Simulation summary

(101)-oriented alpha-cristobalite SiO2 with 4.9 Q3 Si-OH surface sites per nm², band of the twist of SiH2 bonded to two O (one mode per cell) at the reacting site after the step O-SiH3* + H2O → O-SiH2(OH)* + H2 (earlier: SiH3(NiPr2) binds at O-H and loses NiPr2 as HNiPr2), slab model with a cell area of 1.6 nm² by r2SCAN+rVV10 (remark: the product may have lower forms) -> portion of the band attributable to the stated motion 79 %